amorphous In-Ga-Zn oxide (In:Ga:Zn = 1:2:1), In atom (bonded to 5 O; 2.86 Å from the defect) at interstitial H (charge +1; as a hydroxyl; nearest metals Zn at 2.2 Å, Zn at 2.6 Å, Ga at 2.7 Å, Ga at 2.8 Å and In at 2.9 Å) | DFT (r2SCAN) (remark: such values missed their lab check, which had only other elements; a learned potential made the glass; the sign means little, as η is near 1) | C_Q(¹¹⁵In): 307 MHz | asymmetry η_Q of the quadrupole coupling tensor: 0.97
gaseous ZnH(OMe), name: hydrido(methoxo)zinc | binary-encounter-Bethe (BEB) theory on G0W0 levels//ωB97X-D3(BJ) (remark: not checked against measurements) | electron energy at which the ionization cross section peaks: 89 eV
CH3 adsorbed on Ru(10-15) precovered with 8.9 O per nm², 1.35 nm² cell | rev-vdW-DF2 (remark: the layer rearranges into a higher form than its reference, and a lower one may exist; the search may have missed a lower arrangement of the layer) | Bader net charge Q_ads: -0.15 e | adsorption-induced work function change: -0.28 eV | highest-frequency harmonic mode of the adsorbate: 3048 cm-1
alpha-quartz silica, Sn–S complex (Sn_Si–S_O), μ_tot(q = +3) = 1 μB, μ_tot(q = +2) = 0 μB, q = +3 in a metastable atomic configuration | HISS (remark: it has rearranged away from the named sites; one charge is never the lowest (negative U); an unsure charge correction; such values missed their lab check) | Franck–Condon shift d_FC in charge state +3, from the geometry of charge state +2: 1.27 eV | Huang–Rhys factor S for relaxation in charge state +3 from the geometry of charge state +2: 45 | effective phonon energy at charge +3, +3/+2 configuration coordinate: 22 meV | Franck–Condon shift d_FC in charge state +2, from the geometry of charge state +3: 1.37 eV | Huang–Rhys factor S for relaxation in charge state +2 from the geometry of charge state +3: 48 | effective phonon energy at charge +2, +3/+2 configuration coordinate: 23 meV